Calculated properties

With evGW0@r2SCAN, we obtain for C20H10N2 in P-1 a computed band gap of 2.62 eV.